At the DFT-PBEsol level, the (010) surface of Mg2Si (Pnma) (4.2 Å film) shows a density of states within about 0.2 eV of the Fermi level of 0.101 states/eV per atom.

According to v2-sregTM, a (001) film of ZrNb2Mo2 (about 9 Å thick (on the ordered crystal's own axes)) has a density of states within about 0.2 eV of the Fermi level of 1.141 states/eV per atom.

At the hybrid DFT (HSE06) level, the (110) surface of CrNi5Zn4 (P4/mmm) (5.5 Å film) (remark: doubtful: the cells may be in different spin or electronic states, so their differences needn't come from the stated change) shows a density of states within about 0.2 eV of the Fermi level of 0.272 states/eV per atom.

According to mBEEF, Ti3MoPt (Cmcm, orthorhombic) has a density of states within about 0.2 eV of the Fermi level of 0.731 states/eV per atom.

At the vdW-DF2 level, TiNbGe (I4/mmm, tetragonal) shows a density of states within about 0.2 eV of the Fermi level of 0.567 states/eV per atom.

At the HISS level, Zr3GaO (Cmcm) shows a density of states within about 0.2 eV of the Fermi level of 0.373 states/eV per atom.

According to hybrid DFT (HSE06), Cs2TaBr2I4 (C2/m, monoclinic) has a density of states within about 0.2 eV of the Fermi level of 0.373 states/eV per atom.

According to DFT (r2SCAN), the ordered Ta0.6Nb0.4C(010) surface (Immm, orthorhombic) (8.9 Å thick film) has a density of states within about 0.2 eV of the Fermi level of 0.290 states/eV per atom.

At the hybrid DFT (HSE06) level, Ru3CoNi2 (Cm, monoclinic) shows a density of states within about 0.2 eV of the Fermi level of 0.601 states/eV per atom.

At the vdW-DF-C09 level, the MnAu4Ag(101) surface (P4/mmm, tetragonal) (9.4 Å thick film) (remark: not the ground state; doubtful) shows a density of states within about 0.2 eV of the Fermi level of 0.374 states/eV per atom and a spin polarisation near the Fermi level of -20.69 %.

According to DFT (r2SCAN), the Fe4Co5(100) surface (I4/mmm, tetragonal) (8.4 Å thick film) has a density of states within about 0.2 eV of the Fermi level of 0.547 states/eV per atom, a spin polarisation near the Fermi level of -53.64 % and a largest spin moment on one atom of 3.218 μB.

According to optB88-vdW, the BaScAs(101) surface (P4/nmm, tetragonal) (11.9 Å thick film) has a density of states within about 0.2 eV of the Fermi level of 1.136 states/eV per atom.

According to hybrid DFT (HSE06), the Pd2Bi(010) surface (Cmc21, orthorhombic) (18.2 Å thick film) has a density of states within about 0.2 eV of the Fermi level of 0.316 states/eV per atom.

At the MS-B86bl level, the Ca4Pt3(0001) surface (R-3m, rhombohedral) (7.9 Å thick film) shows a density of states within about 0.2 eV of the Fermi level of 0.300 states/eV per atom.

At the mBEEF level, Nb3Ru (Cmcm, orthorhombic) shows a density of states within about 0.2 eV of the Fermi level of 0.578 states/eV per atom.

According to v2-sregTM, the (100) surface of CaMnIrGe2 (I-4m2) (8.0 Å film) has a density of states within about 0.2 eV of the Fermi level of 0.483 states/eV per atom, a spin polarisation near the Fermi level of 10.74 % and a largest spin moment on one atom of 3.447 μB.